Computed values

| Formula | System | Method | Remark | Layer-averaged bond length for cation layer 7 (layer 1 at the positive polar face) [Å] | Layer-averaged bond length for cation layer 8 (layer 1 at the positive polar face) [Å] | Layer-averaged bond length for cation layer 9 (layer 1 at the positive polar face) [Å] | Layer-averaged bond length for cation layer 10 (layer 1 at the positive polar face) [Å] | Layer-averaged bond length for cation layer 11 (layer 1 at the positive polar face) [Å] | Layer-averaged bond length for cation layer 12 (layer 1 at the positive polar face) [Å] |
|---|---|---|---|---|---|---|---|---|---|
| freestanding (001)-oriented Hf0.5Zr0.5O2 thin film 12 cation layers thick, cut from the ferroelectric orthorhombic Pca2_1 phase | polar axis along c, alternating Hf and Zr planes, 2 H2O adsorbed on each surface and 1 H⁺ transferred from the positive to the negative surface per 26 Å² cell | r2SCAN+rVV10 | not checked against measurements | 2.140 | 2.140 | 2.140 | 2.139 | 2.140 | 2.138 |